DFT results

Y2C3 [I-43d], +2.25% biaxial strain in the (001) plane by r2SCAN => electronic density of states near the Fermi level (within about 0.4 eV) 0.336 states/eV per atom, energy difference ΔE with respect to the unstrained lattice 11.68 meV per atom, average in-plane stress (tensile positive) 5.755 GPa
WNb2ReS8 [Pmm2], -3% biaxial strain in the (001) plane by r2SCAN+D3(BJ) => electronic density of states near the Fermi level (within about 0.4 eV) 0.251 states/eV per atom, energy difference ΔE with respect to the unstrained lattice 17.24 meV per atom, average in-plane stress (tensile positive) -5.191 GPa